Calculated properties

Ag2InSn (#187), +0.75% [0001] uniaxial strain / PBEsol / density of electronic states g(E) within roughly 0.2 eV on either side of the Fermi level 0.390 states/eV per atom
W3Mo2 (#12), (010) in-plane biaxial strain of -1% / PBEsol / density of electronic states g(E) within roughly 0.2 eV on either side of the Fermi level 0.530 states/eV per atom
In2NP (#160) / optB88-vdW / density of electronic states g(E) within roughly 0.2 eV on either side of the Fermi level 0.134 states/eV per atom
HfReS2Se2 (#156), (0001) in-plane biaxial strain of +3% / rev-vdW-DF2 / density of electronic states g(E) within roughly 0.2 eV on either side of the Fermi level 0.488 states/eV per atom / energy relative to the unstrained structure 24.35 meV atom⁻¹ / average in-plane stress (tensile positive) 6.062 GPa
Rh (Fm-3m) / PBE / density of electronic states g(E) within roughly 0.2 eV on either side of the Fermi level 1.376 states/eV per atom / avg. Fermi velocity vF 5.876 10⁵ m/s
Hf4TiC2N3 (#160) / r2SCAN / density of electronic states g(E) within roughly 0.2 eV on either side of the Fermi level 0.245 states/eV per atom
hexagonal close-packed tin / LDA (VWN) / density of electronic states g(E) within roughly 0.2 eV on either side of the Fermi level 0.534 states/eV per atom
Al2AsSb (Pmm2) / LDA+SOC / density of electronic states g(E) within roughly 0.2 eV on either side of the Fermi level 0.317 states/eV per atom / avg. Fermi velocity vF 10.53 10⁵ m/s
Cu2PtNiAl4 (#123) / revPBE / density of electronic states g(E) within roughly 0.2 eV on either side of the Fermi level 0.228 states/eV per atom
NbWS4 (#187), +1.5% biaxial strain parallel to (0001), zero out-of-plane strain / PBE / density of electronic states g(E) within roughly 0.2 eV on either side of the Fermi level 0.440 states/eV per atom
vanadium pentoxide (V2O5) (#139) / PBE / density of electronic states g(E) within roughly 0.2 eV on either side of the Fermi level 0.309 states/eV per atom
Hf3C2 (#194), pressurized to 1.5 GPa / LDA (VWN) / density of electronic states g(E) within roughly 0.2 eV on either side of the Fermi level 0.264 states/eV per atom
Sn2GeSi (#25), (001) in-plane biaxial strain of +2% / LDA (remark: doubtful) / density of electronic states g(E) within roughly 0.2 eV on either side of the Fermi level 0.072 states/eV per atom
Sr2NdIn (Fm-3m) / PBE / density of electronic states g(E) within roughly 0.2 eV on either side of the Fermi level 2.347 states/eV per atom / avg. Fermi velocity vF 1.060 10⁵ m/s / spin polarization P close to the Fermi level 71.11 % / largest local spin magnetic moment μ_spin 3.458 μB
HfZrW2Nb2 (#44) / PBEsol / density of electronic states g(E) within roughly 0.2 eV on either side of the Fermi level 0.903 states/eV per atom
AgAu5AlSn (R3m) / r2SCAN / density of electronic states g(E) within roughly 0.2 eV on either side of the Fermi level 0.265 states/eV per atom